{"compound": "gas-phase ion-pair formation e⁻ + ScCp → Sc⁺ + Cp⁻ + e⁻", "method": "r2SCAN-D4//ωB97X-D3(BJ)", "remark": "not checked against measurements; an electronic state is unsure", "thermochemical threshold energy at 0 K [eV]": 8.38}
{"compound": "otherwise H-covered 4H-SiC(11-20)", "system": "reaction PH3(g) → PH2* + H* (dissociative adsorption; PH2 goes to the Si atom and H to the C atom) at two bonded surface atoms (bare Si and bare C), 1.07 nm² cell", "method": "rev-vdW-DF2//r2SCAN+rVV10", "remark": "not checked against measurements", "adsorption energy before reaction (negative if bound) [eV]": -0.80, "reaction energy (from the separated reactants to the product) [eV]": -2.88}
{"compound": "(2×2)-O/Ru(0001) (0.25 ML, hcp hollow)", "system": "surface Ru atom (bonded to O and 9 Ru, and to 2 C of the adsorbate; 0.9 Å below the adsorbate-free surface's top heavy atom) beside the adsorbed product of the step Ru(dmbd)(CO)3 → Ru(dmbd)(CO)2* + CO* (dmbd = 2,3-dimethylbutadiene), areal coverage of 0.99 per square nanometer", "method": "r2SCAN+rVV10", "remark": "the product may have lower forms", "bond length Ru-O [Å]": 2.03, "shortest bond length Ru-Ru [Å]": 2.63, "longest bond length Ru-Ru [Å]": 2.85, "shortest bond length Ru-C (to the adsorbate) [Å]": 2.18, "longest bond length Ru-C (to the adsorbate) [Å]": 2.20}
{"compound": "amorphous In-Ga-Zn oxide (In:Ga:Zn = 1:1:2)", "system": "O atom (bonded to 1 In, 1 Ga and 1 Zn; 2.95 Å from the defect) at interstitial H (charge -1; as a hydroxyl; nearest metals Ga at 2.4 Å, In at 2.7 Å, In at 2.8 Å, Zn at 3.0 Å and In at 3.0 Å)", "method": "LAK on r2SCAN geometries", "remark": "such values missed their lab check; a learned potential made the glass; it may ionize in a larger cell; metals trap two of the electrons, and in HSE06 such forms are almost never as stable as charge +1; includes a lasting rearrangement of the glass", "quadrupole coupling C_Q of ¹⁷O [MHz]": 4.69}
{"compound": "CHCCCH on Mo(110)", "method": "rev-vdW-DF2", "shortest bond from adsorbate C to surface Mo [Å]": 2.19, "C-H bond length within the adsorbate [Å]": 1.10, "longest C-C bond length within the adsorbate [Å]": 1.43}
{"compound": "fourth transition state in the aqueous cleavage of the Si-N bond of SiF3-NH2 (a cluster model of silicon nitride) by OH⁻", "system": "3 further explicit waters, etchant at 1 mol/L, associative path; at this point: H transfer", "method": "ωB97M-V/SMD//B3LYP-D4", "Si-N Wiberg bond order (bond to the leaving group)": 0.42, "intrinsic atomic orbital charge on the central Si [e]": 1.98, "intrinsic atomic orbital charge on the leaving N [e]": -0.78}
{"compound": "nonpolar orthorhombic Pbcn polymorph of HfO2 at cation fractions of 6.25% In and 6.25% Ta", "system": "0 GPa, Hf28In2Ta2O64 quasirandom supercell, single configuration", "method": "DFT-LDA", "remark": "not checked against measurements", "energy relative to the polar Pca21 phase [meV per formula unit]": 104.0}
{"compound": "zinc-blende InAs", "space_group": "F-43m", "system": "Si on As's site, with the pure elements as reservoirs", "method": "r2SCAN+rVV10 with HSE06 band edges", "remark": "not checked against measurements", "formation energy with Fermi level in mid gap [eV]": 1.81, "most stable charge with Fermi level in mid gap [e]": -1}
{"compound": "ZnTe", "space_group": "F-43m", "system": "Sb on Zn's site", "method": "DD-RSH-CAM", "emission width at 300 K (hole capture at charge 0) [eV]": 0.33}
{"compound": "amorphous HfO2 with 6.7 OH per nm²", "system": "reaction O-H* + HfCp2Me2 → O-Hf(C5H5)Me2* + CpH (HfCp2Me2 = bis(cyclopentadienyl)dimethylhafnium) at a full inhibitor layer of acetylacetone (enol) (bound by Hacac + OH* → C5H7O2* + H2O; 3.3 per nm²), 1.19 nm² cell, gas at 10 Pa", "method": "transition-state theory on ωB97M-V//r2SCAN+rVV10", "remark": "not checked against measurements; from a constrained structure, not a true saddle; one patch of a glass that a learned potential made; with estimated vibrations", "log10 of the rate constant of the reaction from the adsorbed state in s⁻¹ (250 °C)": -30.0}
{"compound": "HfZrO4", "space_group": "Pc", "system": "Fe on Hf's site, polar orthorhombic phase, Hf and Zr in alternate (001) planes, charge -1, spin 5/2, about C1 symmetry, nucleus: O with 1 Fe at 2.01 Å and 2 Zr at 2.02 to 2.15 Å, 2.01 Å from the atom with the most spin", "method": "hybrid DFT (HSE06)", "isotropic ¹⁷O hyperfine coupling a [MHz]": -12.2, "axial ¹⁷O hyperfine coupling b (A∥ = a + 2b) [MHz]": -3.21, "quadrupole coupling eQVzz/h of ¹⁷O [MHz]": -2.15, "field-gradient asymmetry η": 0.79, "net spin on the atom (in its Voronoi cell) [electrons]": 0.126, "net s spin on the atom (in its PAW sphere) [electrons]": 0.008}
{"compound": "amorphous InGaZnO4 surface at a coverage of 6.9 OH per nm²", "system": "C atom (bonded to 3 H and Al; C-Al 2.00 Å; one of 2 alike) of intact adsorbed AlMe3, areal coverage of 0.86 per square nanometer", "method": "r2SCAN ΔSCF on r2SCAN+rVV10 geometries", "remark": "not checked against measurements; one small patch, and a learned potential made the glass; the surface is metastable, as it has a lower form; at best metastable, as a reacted form is lower", "core-level C 1s binding-energy shift (relative to C bonded to 3 H and Al in gaseous AlMe3) [eV]": -1.59, "initial-state part of the C 1s shift (relative to C bonded to 3 H and Al in gaseous AlMe3) [eV]": -0.50, "final-state (screening) part of the C 1s shift (relative to C bonded to 3 H and Al in gaseous AlMe3) [eV]": -1.09}
{"compound": "amorphous SiO2 bearing 4.1 silicon-bound CH3 groups per square nanometer", "system": "C atom (bonded to H, O and 2 C) of intact adsorbed AlMe2(OiPr), areal coverage of 0.69 per square nanometer", "method": "PBEsol ΔSCF on r2SCAN+rVV10 geometries", "remark": "not checked against measurements; one small patch, and a learned potential made the glass", "core-level C 1s binding-energy shift (relative to C bonded to H, O and 2 C in gaseous AlMe2(OiPr)) [eV]": -0.27}
{"compound": "orthorhombic Ca3Tl5 intermetallic", "space_group": "Cmcm, orthorhombic", "system": "structure optimized with r2SCAN, axes chosen so that c > a > b", "method": "LAK + Boltzmann transport with a constant mean free path", "remark": "the same calculation in r2SCAN missed its lab check", "apparent carrier density from the size of the mean Hall coefficient at 295 K [×10²² cm⁻³]": 5.87, "Hall mobility at 295 K per nm of mean free path [cm²/(V s)]": 0.396}
{"compound": "gas-phase reaction Al(CH3)3 + Si(NH2)(OSiH3)3 → Al(CH3)2(NH2) + Si(CH3)(OSiH3)3", "system": "second reactant: a molecular model of an amino group on oxide; surface modeled: silicon oxynitride", "method": "transition-state theory with Eckart tunneling on PBE0-D3(BJ)//ωB97X-D3(BJ)", "remark": "not checked against measurements", "log10 of the rate constant in cm³ molecule⁻¹ s⁻¹ (100 °C, high-pressure limit)": -20.6, "log10 of the rate constant in cm³ molecule⁻¹ s⁻¹ (200 °C, high-pressure limit)": -20.0, "log10 of the rate constant in cm³ molecule⁻¹ s⁻¹ (300 °C, high-pressure limit)": -19.5, "log10 of the rate constant in cm³ molecule⁻¹ s⁻¹ (400 °C, high-pressure limit)": -19.1}
{"compound": "a-Si3N4 with 4.3 NH2/nm² and 4.3 NH/nm²", "system": "Al atom (bonded to 3 C, and to N of the surface) of intact adsorbed AlEt3, areal coverage of 0.86 per square nanometer", "method": "r2SCAN+rVV10", "remark": "one small patch, and a learned potential made the glass; the surface is metastable, as it has a lower form", "shortest bond length Al-C [Å]": 1.99, "longest bond length Al-C [Å]": 2.01, "bond length Al-N (to the surface) [Å]": 2.01, "height above the adsorbate-free surface's top heavy atom [Å]": 0.9}
{"compound": "the reaction HI* → H* + I* on Al/Ni-terminated NiAl(110) precovered with 10.7 O per nm²", "system": "0.94 nm² cell", "method": "harmonic transition-state theory on rev-vdW-DF2", "remark": "this method missed its lab check on clean surfaces' barriers; the surface itself rearranges; any barrier to entering the layer is left out; the saddle is mainly another motion than the bond's breaking", "log10 of the reaction probability per collision from the gas (300 °C, if the layer doesn't block it)": -0.4}
{"compound": "elementary step cyclo[C(CCH)CHCHCHCH]* → cyclo[C(CCH)CCHCHCH]* + H* on the Al/Co-terminated CoAl(110) surface", "method": "RPBE//rev-vdW-DF2", "remark": "not checked against measurements", "reaction energy (each species adsorbed separately) [eV]": -0.07}
{"compound": "the reaction Ni(PF3)4(g) + 6 SiH2Cl2(g) → NiSi2(s) + 4 SiHCl3(g) + 4 PF3(g) + 4 H2(g)", "method": "CCSD(T) with measured sublimation enthalpies and rev-vdW-DF2's formation energy of the solid", "reaction enthalpy at 298 K [eV]": 0.10}
{"compound": "MgO", "space_group": "Fm-3m", "system": "vacancy of Mg, charge 0, spin 1, about D4h symmetry, nucleus: O with 5 Mg at 2.14 to 2.23 Å, with the most spin, mean of 2 alike", "method": "hybrid DFT (HSE06)", "remark": "HSE06, which gave the structure, may spread the hole too far", "isotropic ¹⁷O hyperfine coupling a [MHz]": -23.4, "axial ¹⁷O hyperfine coupling b (A∥ = a + 2b) [MHz]": -58.4, "quadrupole coupling eQVzz/h of ¹⁷O [MHz]": -14.7, "field-gradient asymmetry η": 0.00, "net spin on the atom (in its Voronoi cell) [electrons]": 0.787, "net s spin on the atom (in its PAW sphere) [electrons]": 0.012}
{"compound": "perovskite-type SrTiO3 in which lanthanum replaces 1 of the strontium atoms and aluminum replaces 1 of the titanium atoms in 4 formula units", "system": "most stable configuration found, (111)-oriented film, 0% in-plane biaxial strain, P1 symmetry", "method": "r2SCAN+rVV10", "remark": "not checked against measurements; for one orientation of the dopants", "mean bond length of Al [Å]": 1.917, "shortest bond of Al [Å]": 1.909, "effective coordination number of Al": 6, "largest displacement of Al from its ideal site [Å]": 0.00, "largest displacement of O from its ideal site [Å]": 0.32}
{"compound": "breaking of the Si-O bond in a cluster model of SiO2, Si(OSiH3)F2-OSiH3, on reaction with OH⁻ in the aqueous phase", "system": "3 additional explicit H₂O, etchant at 1 mol L⁻¹, associative reaction path", "method": "DLPNO-CCSD(T)/CBS//B3LYP-D4 plus ωB97M-V/SMD solvation", "remark": "this method missed its lab check; the change with temperature is unreliable", "log10 of the Eyring rate per bond in s⁻¹ (80 °C, 1 mol/L of etchant)": 2.9}
{"compound": "reaction AlH3(N(CH3)3)* → AlH2(N(CH3)3)* + H* on Al-terminated θ-CuAl2(001)", "method": "harmonic transition-state theory on rev-vdW-DF2", "remark": "this method missed its lab check on barriers", "log10 of the forward rate constant in s⁻¹ (200 °C)": 7.0, "log10 of the forward rate constant in s⁻¹ (300 °C)": 8.1, "log10 of the forward rate constant in s⁻¹ (400 °C)": 8.9, "log10 of the backward rate constant in s⁻¹ (300 °C, per site at unit coverages)": 10.0, "log10 of the reaction probability per collision from the gas (300 °C)": 0.0}
{"compound": "gallium nitride (GaN)", "system": "P-H pair (P_N–H_i), charge -1, Cs symmetry, local vibrational mode: the 3rd highest of 3", "method": "PBEsol at r2SCAN's lattice", "harmonic wavenumber [cm-1]": 1162}